Simulation summary

Compound	Symmetry	System	Theory	Remark	Result
Bi3N5	Imm2	-	r2SCAN	doubtful	density of states within about 0.2 eV of the Fermi energy 0.177 states/eV per atom
InGaZnO4	#160	ε_[0001] = +1.5%, uniaxial	PBEsol	doubtful	directional harmonic mean hole mass ⟨1/mh*⟩⁻¹ 0.990 m0
Sn8S2Se3Te3	#25	(010) in-plane biaxial strain of -1%	PBE	-	strain energy 1.281 meV atom⁻¹; average of the two in-plane principal stresses (tension taken as positive) -0.684 GPa
AuPAsI	#25	-	PBEsol	without LO-TO splitting	maximum zone-center phonon frequency (no LO-TO splitting) 280 cm⁻¹